Q: What does r²SCAN give for FeSiB (space group Cmcm)?
A: The highest magnetic moment on any atom is 2.49 Bohr magnetons, the magnetic polarization J is 0.96 T, the magnitude of the spin polarisation of the Fermi-level density of states is 28 % and the energy by which FM order is favored over the best competing order is 86 meV per magnetic atom.

Q: What does HSE06 give for Ag₃C₂O₆ (space group P1̄, no. 2) (remark: the magnetic order is undecided)?
A: The highest magnetic moment on any atom is 0.40 Bohr magnetons, the magnetic polarization J is 0.00 T and the energy by which FM order is favored over the best competing order is 0.0 meV per magnetic atom.

Q: What does r²SCAN give for hcp yttrium?
A: The highest magnetic moment on any atom is 0.41 Bohr magnetons, the magnetic polarization J is 0.24 T, the magnitude of the spin polarisation of the Fermi-level density of states is 8 % and the energy by which FM order is favored over the best competing order is 6 meV per magnetic atom.

Q: What does r²SCAN give for VTi₆O₁₂ (space group R3̄, no. 148)?
A: The highest magnetic moment on any atom is 1.70 Bohr magnetons, the magnetic polarization J is 0.31 T, the magnitude of the spin polarisation of the Fermi-level density of states is 100 % and the energy by which FM order is favored over the best competing order is 69 meV per magnetic atom.

Task: estimate the r2SCANh result for IrBe₈Zn₇S₁₆ (space group P1, no. 1).
Answer: highest magnetic moment on any atom 1.37 Bohr magnetons, magnetic polarization J 0.00 T and energy by which FM order is favored over the best competing order -2 meV per magnetic atom

Q: What does r²SCAN give for CeSiO (space group Cmcm)?
A: The highest magnetic moment on any atom is 0.48 Bohr magnetons, the magnetic polarization J is 0.00 T, the magnitude of the spin polarisation of the Fermi-level density of states is 0.00 % and the energy by which FM order is favored over the best competing order is -9 meV per magnetic atom.

Q: What does r²SCAN give for Ru₈GaSr₇F₄₈ (space group P1, no. 1) (remark: the magnetic order is undecided)?
A: The highest magnetic moment on any atom is 1.15 Bohr magnetons, the magnetic polarization J is 0.20 T, the magnitude of the spin polarisation of the Fermi-level density of states is 100 % and the energy by which FM order is favored over the best competing order is 0.0 meV per magnetic atom.

Task: estimate the r²SCAN result for Ru₂Ba₃LiO₉ (space group Cmcm, no. 63) (remark: the magnetic order is undecided).
Answer: highest magnetic moment on any atom 1.13 Bohr magnetons and magnetic polarization J 0.00 T

Task: estimate the r²SCAN result for Mn₁₁Si₈ (space group Pnma, no. 62).
Answer: highest magnetic moment on any atom 3.31 Bohr magnetons, magnetic polarization J 1.41 T, magnitude of the spin polarisation of the Fermi-level density of states 27 % and energy by which FM order is favored over the best competing order 19 meV per magnetic atom

Task: estimate the r2SCAN+U result for CaZn₈Fe₃P₈O₃₂ (space group P1̄, no. 2) (remark: the magnetic order is undecided).
Answer: highest magnetic moment on any atom 3.56 Bohr magnetons, magnetic polarization J 0.22 T and energy by which FM order is favored over the best competing order 0.0 meV per magnetic atom

Q: What does r2SCAN+U give for Mo₂VO₆ (space group Pmn2₁, no. 31)?
A: The highest magnetic moment on any atom is 1.10 Bohr magnetons, the magnetic polarization J is 0.59 T, the magnitude of the spin polarisation of the Fermi-level density of states is 100 % and the energy by which FM order is favored over the best competing order is 23.8 meV per magnetic atom.

Q: What does r2SCAN+rVV10 give for TaZn₄Cd₁₁Te₁₆ (space group Cm, no. 8) (remark: the magnetic order is undecided)?
A: The highest magnetic moment on any atom is 1.48 Bohr magnetons, the magnetic polarization J is 0.03 T and the energy by which FM order is favored over the best competing order is 0.0 meV per magnetic atom.

Q: What does r²SCAN give for iron iodine boracite (space group R3c, no. 161)?
A: The highest magnetic moment on any atom is 3.33 Bohr magnetons, the magnetic polarization J is 0.00 T and the energy by which FM order is favored over the best competing order is -23 meV per magnetic atom.

Q: What does r²SCAN give for Co₃Fe₂Si (space group Cmmm, no. 65)?
A: The highest magnetic moment on any atom is 3.11 Bohr magnetons, the magnetic polarization J is 1.87 T, the magnitude of the spin polarisation of the Fermi-level density of states is 1 % and the energy by which FM order is favored over the best competing order is 165 meV per magnetic atom.

Task: estimate the r²SCAN result for Ta₁₅Zn₈CuN₃₂ (space group P1, no. 1).
Answer: highest magnetic moment on any atom 0.34 Bohr magnetons and magnetic polarization J 0.04 T

Task: estimate the r2SCAN+U result for MnCo₄Ba₅O₁₄ (space group P2₁, no. 4) (remark: the magnetic order is undecided).
Answer: highest magnetic moment on any atom 2.89 Bohr magnetons, magnetic polarization J 0.25 T and energy by which FM order is favored over the best competing order -11 meV per magnetic atom